Calculated properties

Within RPA, on RPBE's structures, the (111) surface of Li2AgAl [F-43m] (sites: 1) is found to have a ΔE_ads of NH3 at the RPA level of -0.65 eV.